First-principles data

V3Cr4 (R3m), (11-20) surface, 6.1 Å film by HSE06 -> work function Φ 4.91 eV